DFT results

At the LDA level, a (110) slab of tetragonal Ag5Al4 in I4/mmm, no. 139 (12.3-Å-thick slab) (remark: doubtful) shows a density of states within about 0.2 eV of the Fermi level of 0.317 states/eV per atom.
According to GGA-PBEsol, a (10-10) slab of trigonal Ti6NO in P-31c, no. 163 (8.9-Å-thick slab) has a density of states within about 0.2 eV of the Fermi level of 0.861 states/eV per atom.
According to HSE, a (11-20) slab of hexagonal LaZnSi in P-6m2, no. 187 (4.2-Å-thick slab) has a density of states within about 0.2 eV of the Fermi level of 0.928 states/eV per atom.
At the GGA-PBEsol level, the (100) surface of BaIrSnGe in P4/nmm (10.5 Å film) shows a density of states within about 0.2 eV of the Fermi level of 0.484 states/eV per atom.
At the GGA-PBEsol level, a (111) slab of cubic La6NiSn2 in Fm-3m, no. 225 (17.6-Å-thick slab) shows a density of states within about 0.2 eV of the Fermi level of 1.134 states/eV per atom.
At the r²SCAN level, a (100) slab of tetragonal BaIrRhB2 in I-4m2, no. 119 (7.8-Å-thick slab) shows a density of states within about 0.2 eV of the Fermi level of 0.309 states/eV per atom.
At the r2SCAN+SOC level, the (100) surface of BaCuGe3 in I4mm (9.0 Å film) (remark: doubtful) shows a density of states within about 0.2 eV of the Fermi level of 0.311 states/eV per atom.
According to vdW-DF3-opt2, monoclinic Pt3Se4Te2 in Cm, no. 8 has a density of states within about 0.2 eV of the Fermi level of 0.332 states/eV per atom.
According to GGA-PBEsol, a (001) slab of monoclinic TaNb2W8 in C2/m, no. 12 (13.7-Å-thick slab) has a density of states within about 0.2 eV of the Fermi level of 0.744 states/eV per atom.
According to vdW-DF-cx, the (110) surface of Co2NiCu2 in I4mm (6.9 Å film) has a density of states within about 0.2 eV of the Fermi level of 1.128 states/eV per atom, a spin polarisation near the Fermi level of -70.79 % and a largest spin moment on one atom of 1.780 μB.
According to r2SCAN+rVV10, a (100) slab of monoclinic Ca2Pd6Sb in C2/m, no. 12 (19.0-Å-thick slab) has a density of states within about 0.2 eV of the Fermi level of 0.434 states/eV per atom.
At the GGA-PBEsol level, a (110) slab of tetragonal ordered Mg0.5Zn0.5Hf0.5Zr0.5 in P4mm, no. 99 (6.5-Å-thick slab) shows a density of states within about 0.2 eV of the Fermi level of 1.107 states/eV per atom.
According to HSE, monoclinic W2P3 in C2/m, no. 12 has a density of states within about 0.2 eV of the Fermi level of 0.239 states/eV per atom.
According to r²SCAN, a (110) slab of cubic TiRuRhIn in F-43m, no. 216 (4.4-Å-thick slab) has a density of states within about 0.2 eV of the Fermi level of 0.668 states/eV per atom.
According to GGA-PBEsol, orthorhombic NbW4Mo2 in Fmm2, no. 42 has a density of states within about 0.2 eV of the Fermi level of 0.442 states/eV per atom, a shear modulus (Hill average) of 130.7 GPa, a Young's modulus (Hill average) of 340.4 GPa, a Poisson's ratio (Hill average) of 0.303, a longitudinal speed of sound in a polycrystal of 5.493 km/s and a transverse speed of sound in a polycrystal of 2.922 km/s.
At the rev-vdW-DF2 level, a (11-20) slab of trigonal ordered Hf0.5Ti0.5As0.5P0.5 in P-3m1, no. 164 (3.6-Å-thick slab) shows a density of states within about 0.2 eV of the Fermi level of 0.564 states/eV per atom.
According to rev-vdW-DF2, a (10-10) slab of rhombohedral YZrP2 in R-3m, no. 166 (8.8-Å-thick slab) has a density of states within about 0.2 eV of the Fermi level of 0.512 states/eV per atom.
According to SG4, hexagonal Hf4BiAsP2 in P-6m2, no. 187 has a density of states within about 0.2 eV of the Fermi level of 0.218 states/eV per atom.
According to GGA-PBEsol, a (010) slab of orthorhombic Sc2TiRu3Si3 in Amm2, no. 38 (5.8-Å-thick slab) has a density of states within about 0.2 eV of the Fermi level of 0.879 states/eV per atom.
At the HSE level, a (100) slab of tetragonal TiCoPtGa in I-4m2, no. 119 (9.6-Å-thick slab) shows a density of states within about 0.2 eV of the Fermi level of 0.451 states/eV per atom.
At the r2SCAN+rVV10 level, tetragonal Sc5IrZn4 in P4/mmm, no. 123 shows a density of states within about 0.2 eV of the Fermi level of 0.678 states/eV per atom.
According to GGA-PBEsol, a (10-10) slab of hexagonal Mn5Co in P-62m, no. 189 (14.7-Å-thick slab) has a density of states within about 0.2 eV of the Fermi level of 1.360 states/eV per atom.
At the r²SCAN level, tetragonal Sc4Co in I4/m, no. 87 shows a density of states within about 0.2 eV of the Fermi level of 1.110 states/eV per atom.
According to r2SCAN+SOC, a (100) slab of tetragonal SnTe3 in P4/nmm, no. 129 (4.4-Å-thick slab) (remark: doubtful) has a density of states within about 0.2 eV of the Fermi level of 0.263 states/eV per atom.
At the GGA-PBEsol level, a (101) thin film of V5W4Ru (roughly 9 Å in thickness, a {510} face of the cubic parent, outermost vanadium substituted with niobium) shows a density of states within about 0.2 eV of the Fermi level of 0.951 states/eV per atom.
At the LDA level, the (001) surface of CeSbTe in P4/nmm (9.0 Å film) shows a density of states within about 0.2 eV of the Fermi level of 3.664 states/eV per atom, a spin polarisation near the Fermi level of 87.75 % and a largest spin moment on one atom of 0.617 μB.
According to GGA-PBEsol, a (0001) slab of hexagonal V3Se4 in P6_3/m, no. 176 (5.0-Å-thick slab) has a density of states within about 0.2 eV of the Fermi level of 0.942 states/eV per atom.
At the GAM level, tetragonal Zr2TiSi2 in P4/mbm, no. 127 shows a density of states within about 0.2 eV of the Fermi level of 0.921 states/eV per atom.
According to GGA-PBEsol, the (11-20) surface of SrCuGe in P-6m2 (6.2 Å film) has a density of states within about 0.2 eV of the Fermi level of 0.704 states/eV per atom.
According to HISS, the (101) surface of Ta2Ge in I4/mcm (6.0 Å film) has a density of states within about 0.2 eV of the Fermi level of 0.608 states/eV per atom.
At the vdW-DF3-opt2 level, orthorhombic Cu5Sn in Cmmm, no. 65 shows a density of states within about 0.2 eV of the Fermi level of 0.288 states/eV per atom.
According to WC, the (110) surface of MgSc2Co in P4/mmm (6.6 Å film) (remark: doubtful) has a density of states within about 0.2 eV of the Fermi level of 1.022 states/eV per atom.